DFT results

compound	space group	method	result
Pd5PtSb2	Pbam	r2SCAN meta-GGA	number of electrons in occupied 4d states per Pd atom 9.4; EF-referenced center of mass of the occupied Pd 4d partial DOS -3.14 eV; number of electrons in occupied 5d states per Pt atom 9.1; EF-referenced center of mass of the occupied Pt 5d partial DOS -3.47 eV; number of electrons in occupied 5s states per Sb atom 1.6; EF-referenced center of mass of the occupied Sb 5s partial DOS -10.23 eV
Sr2MnTiO6	P4/mmm	r2SCAN+U	number of electrons in occupied 3d states per Mn atom 4.8; occupied Mn 3d band center relative to the valence band maximum -4.35 eV; number of electrons in occupied 3d states per Ti atom 1.9; occupied Ti 3d band center relative to the valence band maximum -3.48 eV; number of electrons in occupied 2p states per O atom 5.1; occupied O 2p band center relative to the valence band maximum -2.40 eV
AsFe2MgO4	C2/c	r2SCAN+U	number of electrons in occupied 3d states per Fe atom 6.2; EF-referenced center of mass of the occupied Fe 3d partial DOS -4.80 eV; number of electrons in occupied 4s states per As atom 1.7; EF-referenced center of mass of the occupied As 4s partial DOS -9.60 eV; number of electrons in occupied 4p states per As atom 2.1; EF-referenced center of mass of the occupied As 4p partial DOS -5.04 eV
NbFeOsAl	F-43m	r2SCAN meta-GGA	number of electrons in occupied 3p states per Al atom 2.3; occupied Al 3p band center relative to the valence band maximum -3.76 eV